First-principles data

Formula & Space group & Theory & Calculated minimum vertical gap between the valence and conduction bands [eV] & Calculated band gap including spin-orbit coupling [eV] \\
\hline
Co3TeO6 & R3 & HSE06 hybrid DFT & 2.73 & 2.71 \\